| formula | symmetry | theory | result |
|---|---|---|---|
| Co5Cu | Amm2 | r²SCAN | magnetisation 1.60 T; spin polarisation at Fermi level -61 % |
| BiSb2Te4 | R-3m | r2SCAN+rVV10 | states at Fermi level with spin-orbit coupling 0.46 per eV per atom |